Computed values

| Formula | System | Theory | Remark | Result |
|---|---|---|---|---|
| α-cristobalite SiO₂(101) slab bearing 4.9 single silanols (≡Si-OH) per square nanometer of surface | band of the O-H stretch of weakly hydrogen-bonded OH bonded to Si (the lower in wavenumber of 2 such; 4 modes per cell) at the reacting site after the step O-SiMe3* + BCl3 → O-BCl2* + SiMe3Cl (earlier: SiMe3(NMe2) binds at O-H and loses NMe2 as HNMe2), computational cell 1.6 nm² in area | rev-vdW-DF2 | the product may have lower forms | average interatomic distance in the bonds that stretch 0.976 Å |
| chlorinated monoclinic HfO2(-111), with 9.2 Cl per nm² | reaction Hf* + 4 Cl* + PF3(g) → Hf vacancy + HfCl4(PF3)(g) at a top Hf atom (originally bonded to 4 O and 3 Cl), 1.31 nm² cell | r2SCAN+rVV10 | not checked against measurements; includes the strain of a crowded layer; may include a rearrangement of the surface | overall reaction energy per atom removed 1.18 eV |